Calculated properties

compound  space group  system  method  result
tetragonal TiTaNbC3  I4mm, no. 107  (110)-oriented surface, 4.4 Å film  PBE  nearest-neighbor distance averaged over all atoms 2.146 Å; slab thickness d between the centres of the outermost atoms 2.289 Å; smallest interatomic separation 2.133 Å
β-LiAsSe2  -  (010)-oriented surface, 13.5 Å film  PW91  electron affinity (EA) 4.49 eV